At the vdW-DF2 level, trigonal PtSe₆Ti₂ (P3̄1m, #162) shows an atomic volume of 25.2 Å3/atom.